First-principles data

the gas-phase dissociation PH2(NHtBu) → PH(NHtBu) + H was studied in PBE0-D3(BJ)//ωB97X-D3(BJ) (remark: not checked against measurements), where its energy required to break the bond at T = 0 K equals 3.04 eV.